First-principles data

Crystal	Symmetry	System	Functional	Mean lattice thermal conductivity in HSE06 at 300 K [W/(m K)]	Lattice thermal conductivity in its worst direction at 300 K by the Boltzmann equation in HSE06 [W/(m K)]	Ratio of the best direction's lattice thermal conductivity to the worst's at 300 K by the Boltzmann equation in HSE06	Mean width of the phonons, as a share of their frequency, at 300 K by the Boltzmann equation in HSE06 [%]	Share of the lattice thermal conductivity that is tunnelling between modes at 300 K by the Boltzmann equation in HSE06 [%]
TaBO4	I41/amd	temperature: 300	Boltzmann equation in the hybrid HSE06	48.4	44.76	1.25	0.62	0.94